crystal; system; method; remark; tensile (+) or compressive (−) surface stress along the cell's 5.04 Å axis [N/m]; in-plane surface stress normal to the 5.04 Å lattice vector (positive = tensile) [N/m]; magnitude of the shear component of the surface stress along the 5.04 Å axis [N/m]
substrate-free HfO2 film 6 cation layers thick, cut parallel to the (001) plane of the tetragonal P42/nmc crystal; indexed on a 3.6 × 3.6 × 5.2 Å cell, with 2 × (O replaced by 2 F) on each face per 25 Å² cell; r2SCAN+rVV10; "not checked against measurements; it may have no barrier to the lower form; only metastable"; -6.07; -0.63; 0.56